## chd adsorbed on Si-terminated TiSi(210) (axes b < c < a), chd: 1,3-cyclohexadiene
detailed balance with unit sticking on r2SCAN+rVV10//rev-vdW-DF2 results
remark: the same calculation in rev-vdW-DF2 missed its lab check on binding energies
common logarithm of the desorption rate coefficient k_des in s⁻¹ at 200 °C: 5.1
common logarithm of the desorption rate coefficient k_des in s⁻¹ at 300 °C: 7.3
common logarithm of the desorption rate coefficient k_des in s⁻¹ at 400 °C: 8.8

## (110)-oriented RhAl with Al(N(CH3)2)2Cl adsorbed on its Al/Rh-terminated surface
detailed balance with unit sticking on rev-vdW-DF2 results
remark: this method missed its lab check on binding energies
common logarithm of the desorption rate coefficient k_des in s⁻¹ at 200 °C: -8.8
common logarithm of the desorption rate coefficient k_des in s⁻¹ at 300 °C: -3.9
common logarithm of the desorption rate coefficient k_des in s⁻¹ at 400 °C: -0.4

## H2 adsorbed on HfN(100) exposing both Hf and N atoms
detailed balance with unit sticking on rev-vdW-DF2 results
remark: this method missed its lab check on binding energies; the program warned about an electronic state
common logarithm of the desorption rate coefficient k_des in s⁻¹ at 200 °C: 12.4
common logarithm of the desorption rate coefficient k_des in s⁻¹ at 300 °C: 12.5
common logarithm of the desorption rate coefficient k_des in s⁻¹ at 400 °C: 12.6

## ring fragment cyclo[C(C(CH2)(CH3))CHCHC(CH3)CHCH] adsorbed on the Ru(10-11) facet
detailed balance with unit sticking on r2SCAN+rVV10//rev-vdW-DF2 results
remark: the same calculation in rev-vdW-DF2 missed its lab check on binding energies
common logarithm of the desorption rate coefficient k_des in s⁻¹ at 200 °C: -30.3
common logarithm of the desorption rate coefficient k_des in s⁻¹ at 300 °C: -21.5
common logarithm of the desorption rate coefficient k_des in s⁻¹ at 400 °C: -15.3

## PF3 adsorbed on Si-terminated hexagonal MoSi2(10-11)
detailed balance with unit sticking on rev-vdW-DF2 results
remark: this method missed its lab check on binding energies
common logarithm of the desorption rate coefficient k_des in s⁻¹ at 200 °C: 6.4
common logarithm of the desorption rate coefficient k_des in s⁻¹ at 300 °C: 8.2
common logarithm of the desorption rate coefficient k_des in s⁻¹ at 400 °C: 9.4

## atomic Cl adsorbed on Mo(110)
detailed balance with unit sticking on rev-vdW-DF2 results
remark: this method missed its lab check on binding energies
common logarithm of the desorption rate coefficient k_des in s⁻¹ at 200 °C: -32.1
common logarithm of the desorption rate coefficient k_des in s⁻¹ at 300 °C: -23.9
common logarithm of the desorption rate coefficient k_des in s⁻¹ at 400 °C: -18.2

## RhF3* on Rh(111)
detailed balance with unit sticking on r2SCAN+rVV10//rev-vdW-DF2 results
remark: the same calculation in rev-vdW-DF2 missed its lab check on binding energies; some starts fell apart, so it may be short-lived; the slab's lower magnetic state isn't used
common logarithm of the desorption rate coefficient k_des in s⁻¹ at 200 °C: -24.2
common logarithm of the desorption rate coefficient k_des in s⁻¹ at 300 °C: -16.9
common logarithm of the desorption rate coefficient k_des in s⁻¹ at 400 °C: -11.8

## HMe-amd adsorbed on Al-terminated θ-CuAl2(001), HMe-amd: N,N'-dimethylacetamidine
detailed balance with unit sticking on r2SCAN+rVV10//rev-vdW-DF2 results
remark: the same calculation in rev-vdW-DF2 missed its lab check on binding energies
common logarithm of the desorption rate coefficient k_des in s⁻¹ at 200 °C: -4.1
common logarithm of the desorption rate coefficient k_des in s⁻¹ at 300 °C: 0.1
common logarithm of the desorption rate coefficient k_des in s⁻¹ at 400 °C: 3.0

## SiI3CH2CHCH2 adsorbed on NiSi(111) exposing both Ni and Si atoms
detailed balance with unit sticking on rev-vdW-DF2 results
remark: this method missed its lab check on binding energies
common logarithm of the desorption rate coefficient k_des in s⁻¹ at 200 °C: 0.3
common logarithm of the desorption rate coefficient k_des in s⁻¹ at 300 °C: 3.7
common logarithm of the desorption rate coefficient k_des in s⁻¹ at 400 °C: 6.1

## SiCl3N(C(CH3)(NCH(CH3)2))(CH(CH3)2) adsorbed on Si-terminated NiSi2(111)
detailed balance with unit sticking on optB88-vdW//rev-vdW-DF2 results
remark: the same calculation in rev-vdW-DF2 missed its lab check on binding energies; a lower, chelated state may have been missed
common logarithm of the desorption rate coefficient k_des in s⁻¹ at 200 °C: 12.0
common logarithm of the desorption rate coefficient k_des in s⁻¹ at 300 °C: 13.0
common logarithm of the desorption rate coefficient k_des in s⁻¹ at 400 °C: 13.7

## Cl* on Si/Ti-terminated Ti5Si3(0001)
detailed balance with unit sticking on RPBE//rev-vdW-DF2 results
remark: the same calculation in rev-vdW-DF2 missed its lab check on binding energies; its magnetic state may differ from rev-vdW-DF2's; the program warned about an electronic state
common logarithm of the desorption rate coefficient k_des in s⁻¹ at 200 °C: -32.2
common logarithm of the desorption rate coefficient k_des in s⁻¹ at 300 °C: -24.1
common logarithm of the desorption rate coefficient k_des in s⁻¹ at 400 °C: -18.3

## Ir(hfac)(CO)2 adsorbed on Ir(111), hfac: hexafluoroacetylacetonate
detailed balance with unit sticking on r2SCAN+rVV10//rev-vdW-DF2 results
remark: the same calculation in rev-vdW-DF2 missed its lab check on binding energies
common logarithm of the desorption rate coefficient k_des in s⁻¹ at 200 °C: -18.9
common logarithm of the desorption rate coefficient k_des in s⁻¹ at 300 °C: -12.2
common logarithm of the desorption rate coefficient k_des in s⁻¹ at 400 °C: -7.5